First-principles data

formula, symmetry, case, functional, result
Na₄CdTl₃, P4̄m2, -, revPBE, density of states within about 0.2 eV of the Fermi level 0.304 states/eV per atom
Ge2Ga2Te5, P-3m1, -, r2SCAN, density of states within about 0.2 eV of the Fermi level 0.320 states/eV per atom
HfTiN, Cmmm, "ε_[100] = -0.5%, uniaxial", optB88-vdW, "density of states within about 0.2 eV of the Fermi level 0.457 states/eV per atom; energy relative to the unstrained cell 0.345 meV/atom; uniaxial stress, positive in tension -1.591 GPa"
NbSi, Cmmm, -, LDA, density of states within about 0.2 eV of the Fermi level 0.516 states/eV per atom